Simulation summary

O₆Pb₂SnTi (No. 123) by GGA-PBEsol → formation energy -1.92 eV per atom